Within harmonic transition-state theory on RPBE//rev-vdW-DF2, the reaction Mo((CH3)3CN)(N(CH3)2)2* → Mo(N(CH3)2)2* + (CH3)3CN* on Mo/Si-terminated tetragonal MoSi2(110) is found to have a log10 of the forward rate constant in s⁻¹ at 200 °C of 1.2, a log10 of the forward rate constant in s⁻¹ at 300 °C of 3.3, a log10 of the forward rate constant in s⁻¹ at 400 °C of 4.8 and a log₁₀(k_−1/s⁻¹), reverse step, per site with θ = 1 for each reacting adsorbate, T = 300 °C of -2.4.

Within harmonic transition-state theory on rev-vdW-DF2, the reaction Ru(EtCp)(dmpd)* → Ru(dmpd)* + (EtCp)* on Ru(10-15) precovered with 5.9 CO per nm² (1.69 nm² cell, dmpd: 2,4-dimethylpentadienyl) (remark: this method missed its lab check on clean surfaces' barriers; no saddle was found on the path; may be too fast, as any rise to the separated fragments isn't counted) is found to have a log10 of the forward rate constant in s⁻¹ at 200 °C of 11.2, a log10 of the forward rate constant in s⁻¹ at 300 °C of 11.8 and a log10 of the forward rate constant in s⁻¹ at 400 °C of 12.3.